DFT results

r2SCAN+U gives tetragonal CaScMoO4 in No. 91 a maximum local moment m_max of 1.77 μB, a magnetization of 0.00 T and an energetic preference for ferromagnetism over the lowest-lying alternative ordering of -44 meV per magnetic atom.
r²SCAN predicts that hexagonal ThCo3Zn2 in No. 191 has a density of 9.70 g cm⁻³, an E_hull (compound itself excluded from the hull) of 60 meV/atom, a cohesive energy of the solid of 3.96 eV per atom and a DOS(EF) of 0.55 per eV per atom.